The etch step (*O)3Si(OH) + HF(g) → (*O)3SiF + H2O(g) (HF replacing OH) on amorphous SiO2 bearing 2.1 trimethylsiloxy groups and 2.1 OH groups per nm² (scission of the 1.62 Å bond at the Si with starting Si-O bonds of 1.60, 1.61, 1.62 and 1.65 Å, in-plane cell area 1.45 nm²) was studied in r²SCAN+rVV10 (remark: this method missed its lab check on barriers; one patch of a glass that a learned potential made; one site of one small amorphous model), where its barrier height ΔE‡ above the adsorbed pre-reaction complex equals 1.14 eV, its ΔE‡ measured from the separated reactants equals 0.57 eV and its reverse activation barrier with respect to the adsorbed final state equals 1.33 eV.
Within HSE06-D3(BJ)//r²SCAN+rVV10 with a CCSD(T) cluster correction, the reaction H2S(g) → SH* + H* (dissociative adsorption) at the two atoms of one dimer (bare Si and bare Si) on otherwise H-covered Si(001)-2×1 (2.36 nm² cell) (remark: r2SCAN+rVV10 missed its lab check on barriers) is found to have a ΔE‡ (from the adsorbed state) of 0.16 eV, an apparent barrier referenced to separated reactants of -0.49 eV and a reverse activation energy from an intermediate of 2.22 eV.